First-principles data

## PtAgO2 (C2/m), (110) surface, 8.8 Å film
HSE06 results
remark: doubtful: it includes the strain energy of another functional's geometry
surface energy: 2.00 J/m2